tBuNH2 adsorbed on α-quartz SiO2(0001) with 9.7 geminal silanols per nm², 0.70 intact molecules per nm² by rev-vdW-DF2//r²SCAN+rVV10 (remark: the same calculation in r2SCAN+rVV10 missed its lab check) → Ead (negative values indicate attraction to the surface) -0.81 eV
TiF4 adsorbed on the bare (110) facet of Mo, 0.89 intact molecules per nm² by rev-vdW-DF2 (remark: the same calculation in r2SCAN+rVV10 missed its lab check) → Ead (negative values indicate attraction to the surface) -1.68 eV
aniline adsorbed on Si(100)-(2×1), with one OH and one H on each dimer, and every OH on the same side of the row, 0.85 intact molecules per nm² by RPBE-D3//r²SCAN+rVV10 (remark: not checked against measurements) → Ead (negative values indicate attraction to the surface) -0.74 eV
HCl adsorbed on chlorinated α-Al2O3(0001), with 5.1 terminal Cl and 5.1 bridging OH per nm², 0.73 intact molecules per nm² by rev-vdW-DF2//r²SCAN+rVV10 (remark: not checked against measurements) → Ead (negative values indicate attraction to the surface) -0.17 eV
adsorbed TaF5 on a fluorinated monoclinic HfO2 (-111) surface carrying 18.3 F atoms per nm², 0.76 intact molecules per nm² by r²SCAN+rVV10 (remark: not checked against measurements; counts from the monomer, though the vapour can be largely dimers; the surface is metastable, as it has a lower form; a bond of the surface opens) → Ead (negative values indicate attraction to the surface) -1.56 eV
MeOH adsorbed on amorphous Si3N4 with 4.3 NH2 and 4.3 NH per nm², 0.86 intact molecules per nm² by rev-vdW-DF2//r²SCAN+rVV10 (remark: not checked against measurements; one small patch, and a learned potential made the glass; the surface is metastable, as it has a lower form) → Ead (negative values indicate attraction to the surface) -0.73 eV
SiH2Cl2–TiSi2(131) adsorption system (Strukturbericht C54 substrate, Si/Ti termination, Miller indices in the a < b < c setting) by RPBE//rev-vdW-DF2 (remark: the same calculation in rev-vdW-DF2 missed its lab check; some starts fell apart, so it may be short-lived) → adsorption energy, with more negative values meaning stronger binding -0.65 eV, ΔE_form with HCl, SiH4 and H2 gases as the energy reference -2.08 eV
Mo/N-terminated β-Mo2N(001) with adsorbed HF by r²SCAN+rVV10//rev-vdW-DF2 (remark: the same calculation in rev-vdW-DF2 missed its lab check) → adsorption energy, with more negative values meaning stronger binding -0.60 eV
HCl adsorbed on diamond(100)-(2×1) with one H on each dimer atom, 0.99 intact molecules per nm² by RPBE-D3//r²SCAN+rVV10 (remark: not checked against measurements) → Ead (negative values indicate attraction to the surface) -0.18 eV